{"formula": "β-Si3N4", "xc": "LAK", "remark": "doubtful: it includes the strain energy of another functional's geometry", "energy relative to the Fd-3m structure [meV/atom]": -239.0}
{"formula": "fluorite-type GeO2", "xc": "r2SCAN+D3(BJ)", "remark": "doubtful: it includes the strain energy of another functional's geometry", "energy relative to the Fd-3m structure [meV/atom]": 454.6}
{"formula": "LiIn", "sg": "R-3m", "xc": "GGA-PBEsol", "remark": "doubtful: it includes the strain energy of another functional's geometry", "energy relative to the Fd-3m structure [meV/atom]": 105.9}